formula & system & method & remark & net Bader charge of the core-ionized carbon atom, core-hole charge included [e] & local spin moment of C in the presence of the core hole [Bohr magnetons] & change in adsorbate Bader electron population from the ground state to the core-hole state (overestimates electron transfer) \\
\hline
OH-terminated α-cristobalite SiO2(101) bearing 4.9 single Si–OH groups per square nanometer & C atom (in C10H23MoN3; bonded to 2 H and N) of the adsorbed product of the step O-Mo(NtBu)2(NMe2)* + O → O-Mo(NtBu)2(NMeCH2)* + OH (earlier: Mo(NtBu)2(NMe2)2 binds at O-H and loses NMe2 as HNMe2), surface coverage 0.61 nm⁻² & r²SCAN on r²SCAN+rVV10 geometries & the product may have lower forms; less sure, as electrons probably drifted into a level that the hole pulls down & -0.57 & 0.24 & 0.16 \\